First-principles data

tetragonal LaNdS2F2 (P4mm)
functional: r²SCAN
nearest neighbours (Nd–F): 2.54 Å
nearest neighbours (La–F): 2.57 Å
nearest neighbours (Nd–S): 2.91 Å

orthorhombic FeIrZn (Cmcm)
functional: r²SCAN
nearest neighbours (Fe–Ir): 2.58 Å
nearest neighbours (Zn–Zn): 2.62 Å

monoclinic CsFeCr2O8 (C2/m)
functional: HSE06
calculated least direct gap: 3.14 eV

tetragonal Hf2ZrInB (P4/mmm)
functional: r²SCAN
mean Bader basin volume (Hf): 16.8 Å³
mean Bader basin volume (Zr): 16.1 Å³
mean Bader basin volume (In): 31.5 Å³
mean Bader basin volume (B): 16.7 Å³

cubic V3Al2N (P4132)
functional: r²SCAN
reflectance (450 nm): 50 %
reflectance (550 nm): 49 %
reflectance (633 nm): 48 %
reflectance (650 nm): 49 %

monoclinic CdSbP (C2)
functional: r²SCAN+rVV10
elastic constant (C46): 2.4 GPa

tetragonal Zr11Sb18 (I-42d)
functional: r²SCAN
unscreened plasma energy of free electrons: 2.42 eV
least unscreened plasma energy over polarisations: 0.90 eV
lowest plasmon: 16.83 eV
sunlight absorbed by an opaque piece: 47 %
daylight through a 10 nm film: 22 %
width of hyperbolic range: 0.00 eV

hexagonal Ca(OH)Br (P63mc)
functional: r²SCAN
field gradient Vzz (Br): 6.96 ×10²¹ V/m²
field gradient's asymmetry (Br): 0.00
quadrupole coupling size (Br): 52.0 MHz
highest NQR line (Br): 26.0 MHz

B2 SmZn
functional: r²SCAN
states at the Fermi level: 1.10 per eV per atom

tetragonal Ba4GeP (P4/mmm)
functional: r²SCAN
bulk modulus: 27 GPa

tetragonal TiVCo2 (P4/mmm)
functional: r²SCAN
mean interband ε2 from 800 to 2500 nm: 24

orthorhombic Ca3PtSb2 (Pnma)
functional: r²SCAN+rVV10
volume: 27.3 Å³/atom